Simulation summary

Compound	System	Theory	Remark	Shortest In-Te distance (In with 4 neighbors) [Å]	Longest In-Te distance (In with 4 neighbors) [Å]	Shortest In-Te distance (In with 6 neighbors) [Å]	Longest In-Te distance (In with 6 neighbors) [Å]
an α-In2Se3-type monolayer of In2Te3	relaxed from a polar start, fourfold metal below and sixfold above	r2SCAN+rVV10	not checked against measurements	2.72	2.84	2.90	3.08